First-principles data

Calculations on the second transition state in the aqueous cleavage of the Si-O bond of Si(CH3)(OH)2-OSiH3 (a cluster model of a low-k organosilicate) by acid hydrolysis with H3O⁺ (4 further explicit waters, etchant at 1 mol/L, associative path; at this point: Si-O breaks and H transfer) with ωB97M-V/SMD//B3LYP-D4 yield a WBI(Si–O_leaving) of 0.28, a q_IAO(central Si) of 1.79 e and a leaving O atom charge (IAO) of -0.85 e.